Computed values

According to PBEsol+SOC, L12 TiCo3 has a density of electronic states g(E) within roughly 0.2 eV on either side of the Fermi level of 1.398 states/eV per atom, a largest single-site spin moment (m_max) of 0.895 μB and a maximum on-site orbital magnetic moment (absolute value) of 0.046 μB.

According to DFT-LDA, the Sr-La-Cu-Ag compound SrLa2Cu3Ag3 in P-62m has a density of electronic states g(E) within roughly 0.2 eV on either side of the Fermi level of 0.668 states/eV per atom.

According to DFT (PBEsol), the Y-Pt-Co compound Y2Pt2Co in Immm (under 15 GPa pressure) has a density of electronic states g(E) within roughly 0.2 eV on either side of the Fermi level of 0.809 states/eV per atom.

According to DFT (PBEsol), rhenium iron silicide (ReFe2Si3) in Cmmm (in the unit cell of MnFe2Si3) has a density of electronic states g(E) within roughly 0.2 eV on either side of the Fermi level of 0.934 states/eV per atom, a spin polarisation of the electronic states near the Fermi level of -5.93 %, a largest single-site spin moment (m_max) of 1.128 μB, a magnetocrystalline anisotropy energy (positive for an easy axis) of -0.642 meV per atom, a MAE per unit volume (positive for easy-axis anisotropy) of -7.980 MJ/m³ and an orbital magnetic moment of the most magnetic element of 0.013 μB.

At the DFT (PBEsol) level, infinite-layer SrCuO2 (-3.6% equibiaxial strain in (100)) shows a density of electronic states g(E) within roughly 0.2 eV on either side of the Fermi level of 0.181 states/eV per atom, an average electron speed at the Fermi level of 6.602 10⁵ m/s, an elastic strain energy of 25.56 meV per atom and a mean biaxial stress (tension positive) of -9.492 GPa.

At the DFT (PBEsol) level, SrPtGe3 in I4mm (-1.5% biaxial strain in the (001) plane) shows a density of electronic states g(E) within roughly 0.2 eV on either side of the Fermi level of 0.314 states/eV per atom, an elastic strain energy of 3.291 meV per atom and a mean biaxial stress (tension positive) of -1.774 GPa.

According to MS1, the W-Mo compound WMo2 in P-1 has a density of electronic states g(E) within roughly 0.2 eV on either side of the Fermi level of 0.530 states/eV per atom.

At the optB88-vdW level, rubidium indium telluride (RbInTe) in Cmcm shows a density of electronic states g(E) within roughly 0.2 eV on either side of the Fermi level of 0.105 states/eV per atom.